Calculated properties

Formula & Case & Method & Remark & Result \\
\hline
clean Ru(0001) & gain peak (mostly the C-H stretch of CH3 bonded to C; the lower in wavenumber of 2 such) in the infrared difference spectrum (after less before, reacting groups only, field normal to the surface, 20 cm-1 line width) of the step SiH3(NiPr2) → SiH3* + NiPr2*, cell area 1.0 nm² & r2SCAN+rVV10 & not checked against measurements; the product may have lower forms & ΔI_IR gained per cell (equal-height single line) 10 km/mol \\
Mg_1 on monolayer WSe₂ & - & transition-state theory on PBEsol with r2SCAN+rVV10's prefactor & the same calculation in r2SCAN+rVV10 missed its lab check on barriers; only a scale, as the barrier is under 3 kT & single-path hopping rate in the most favourable direction at 25 °C 3.1e+11 s⁻¹; single-path hopping rate in the most favourable direction at 100 °C 5.1e+11 s⁻¹; single-path hopping rate in the most favourable direction at 250 °C 9.1e+11 s⁻¹; single-path hopping rate in the most favourable direction at 400 °C 1.3e+12 s⁻¹ \\